Calculated properties

When the a-PO₂.₁₄N₀.₂₄–GaN interface is calculated with DFT (r2SCAN) (remark: a learned potential made the glass), the density of the insulating layer is 1.888 g/cm³ and the ε_∞ of the gate dielectric is 2.033. We ran DFT (r2SCAN) on the a-Si₀.₇Hf₀.₃O₂–InSb interface (remark: a learned potential made the glass; this method failed its lab check) and found that its density of the insulating layer is 3.711 g/cm³ and its ε_∞ of the gate dielectric is 2.463. When the a-LaO₀.₉₁N₀.₃₉–InSb interface is calculated with DFT (r2SCAN) (remark: a learned potential made the glass; this method failed its lab check), the density of the insulating layer is 5.761 g/cm³ and the ε_∞ of the gate dielectric is 4.998. When the a-Y₀.₇P₀.₃O₁.₈–GaN interface is calculated with DFT (r2SCAN) (remark: a learned potential made the glass), the density of the insulating layer is 4.245 g/cm³ and the ε_∞ of the gate dielectric is 3.169. We ran DFT (r2SCAN) on the a-Hf₀.₇Si₀.₃O₁.₄₅N₀.₃₆–GaN interface (remark: a learned potential made the glass) and found that its density of the insulating layer is 7.273 g/cm³ and its ε_∞ of the gate dielectric is 4.013. We ran DFT (r2SCAN) on the a-Sc₀.₆Ti₀.₄O₁.₇–Ge interface (remark: a learned potential made the glass; this method failed its lab check) and found that its density of the insulating layer is 3.516 g/cm³ and its ε_∞ of the gate dielectric is 4.293. When the a-Si₃N₄–MoS₂ monolayer interface is calculated with DFT (r2SCAN) (remark: a learned potential made the glass; this method failed its lab check), the density of the insulating layer is 2.773 g/cm³ and the ε_∞ of the gate dielectric is 3.871. When the a-Ti₀.₆Er₀.₄O₁.₈–GaN interface is calculated with DFT (r2SCAN) (remark: a learned potential made the glass), the density of the insulating layer is 5.672 g/cm³ and the ε_∞ of the gate dielectric is 4.333. When the a-Hf₀.₆Sn₀.₄O₂–GaN interface is calculated with DFT (r2SCAN) (remark: a learned potential made the glass), the density of the insulating layer is 7.640 g/cm³ and the ε_∞ of the gate dielectric is 3.959. We ran DFT (r2SCAN) on the a-Hf₀.₈Be₀.₂O₁.₁N₀.₄₇–Si interface (remark: a learned potential made the glass; this method failed its lab check) and found that its density of the insulating layer is 8.979 g/cm³ and its ε_∞ of the gate dielectric is 4.925. When the a-La₀.₈Al₀.₂O₁.₂₉N₀.₁₄–4H-SiC interface is calculated with DFT (r2SCAN) (remark: a learned potential made the glass), the density of the insulating layer is 5.644 g/cm³ and the ε_∞ of the gate dielectric is 4.203. We ran DFT (r2SCAN) on the a-DyTaO₄–4H-SiC interface (remark: a learned potential made the glass) and found that its density of the insulating layer is 7.959 g/cm³ and its ε_∞ of the gate dielectric is 3.927. When the a-La₀.₈Ti₀.₂O₁.₃₇N₀.₁₅–4H-SiC interface is calculated with DFT (r2SCAN) (remark: a learned potential made the glass), the density of the insulating layer is 5.546 g/cm³ and the ε_∞ of the gate dielectric is 4.356. We ran DFT (r2SCAN) on the a-Si₀.₆Al₀.₄N₁.₂–Ga₂AsSb interface (remark: a learned potential made the glass; this method failed its lab check) and found that its density of the insulating layer is 2.761 g/cm³ and its ε_∞ of the gate dielectric is 3.922. We ran DFT (r2SCAN) on the a-Si₀.₅Y₀.₅O₁.₅N₀.₁₇–4H-SiC interface (remark: a learned potential made the glass) and found that its density of the insulating layer is 3.872 g/cm³ and its ε_∞ of the gate dielectric is 3.177. We ran DFT (r2SCAN) on the a-MgO₀.₆₁N₀.₂₆–Si interface (remark: a learned potential made the glass; this method failed its lab check) and found that its density of the insulating layer is 2.766 g/cm³ and its ε_∞ of the gate dielectric is 3.708. We ran DFT (r2SCAN) on the a-Mg₀.₈Si₀.₂O₁.₂–Si interface (remark: a learned potential made the glass; this method failed its lab check) and found that its density of the insulating layer is 2.799 g/cm³ and its ε_∞ of the gate dielectric is 2.654. We ran DFT (r2SCAN) on the a-Sm₀.₉Ti₀.₁O₁.₅₅–Si interface (remark: a learned potential made the glass; this method failed its lab check) and found that its density of the insulating layer is 6.681 g/cm³ and its ε_∞ of the gate dielectric is 3.994. When the a-Sc₀.₆Mg₀.₄O₁.₃–InGaSb₂ interface is calculated with DFT (r2SCAN) (remark: a learned potential made the glass; this method failed its lab check), the density of the insulating layer is 3.403 g/cm³ and the ε_∞ of the gate dielectric is 3.700. When the a-LuO₁.₀₉N₀.₂₇–4H-SiC interface is calculated with DFT (r2SCAN) (remark: a learned potential made the glass), the density of the insulating layer is 9.564 g/cm³ and the ε_∞ of the gate dielectric is 4.248. We ran DFT (r2SCAN) on the a-Al₀.₅P₀.₅O₁.₄₅N₀.₃₆–InGaAs₂ interface (remark: a learned potential made the glass; this method failed its lab check) and found that its density of the insulating layer is 2.323 g/cm³ and its ε_∞ of the gate dielectric is 2.396. When the a-Zn₀.₉Sc₀.₁O₁.₀₅–4H-SiC interface is calculated with DFT (r2SCAN) (remark: a learned potential made the glass), the density of the insulating layer is 5.176 g/cm³ and the ε_∞ of the gate dielectric is 4.196. We ran DFT (r2SCAN) on the a-Si₃N₄–Si interface (remark: a learned potential made the glass; this method failed its lab check) and found that its density of the insulating layer is 2.773 g/cm³ and its ε_∞ of the gate dielectric is 3.871. We ran DFT (r2SCAN) on the a-Be₀.₈Al₀.₂O₁.₁–MoS₂ monolayer interface (remark: a learned potential made the glass; this method failed its lab check) and found that its density of the insulating layer is 2.464 g/cm³ and its ε_∞ of the gate dielectric is 2.612. When amorphous B0.6Si0.4N1.13 on 3C-SiC is calculated with DFT (r2SCAN) (remark: a learned potential made the glass; this method failed its lab check), the density of the insulating layer is 2.319 g/cm³ and the ε_∞ of the gate dielectric is 3.559. When amorphous Si0.8Hf0.2O2 on 4H-SiC is calculated with DFT (r2SCAN) (remark: a learned potential made the glass), the density of the insulating layer is 3.265 g/cm³ and the ε_∞ of the gate dielectric is 2.344. We ran DFT (r2SCAN) on the a-Si₀.₆Ge₀.₄O₂–MoS₂ monolayer interface (remark: a learned potential made the glass; this method failed its lab check) and found that its density of the insulating layer is 2.782 g/cm³ and its ε_∞ of the gate dielectric is 2.260. When amorphous Hf0.9Er0.1O1.95 on 4H-SiC is calculated with DFT (r2SCAN) (remark: a learned potential made the glass), the density of the insulating layer is 9.007 g/cm³ and the ε_∞ of the gate dielectric is 4.079. When the a-Ho₂O₃–4H-SiC interface is calculated with DFT (r2SCAN) (remark: a learned potential made the glass), the density of the insulating layer is 8.359 g/cm³ and the ε_∞ of the gate dielectric is 3.783. When the a-Mg₀.₅Ti₀.₅O₁.₀₉N₀.₂₇–GaN interface is calculated with DFT (r2SCAN) (remark: a learned potential made the glass), the density of the insulating layer is 3.396 g/cm³ and the ε_∞ of the gate dielectric is 4.610. When the a-La₀.₉Sn₀.₁O₁.₅₅–GaN interface is calculated with DFT (r2SCAN) (remark: a learned potential made the glass), the density of the insulating layer is 6.163 g/cm³ and the ε_∞ of the gate dielectric is 4.185. When the a-Ca₀.₆Si₀.₄O₁.₂N₀.₁₃–4H-SiC interface is calculated with DFT (r2SCAN) (remark: a learned potential made the glass), the density of the insulating layer is 2.716 g/cm³ and the ε_∞ of the gate dielectric is 2.788.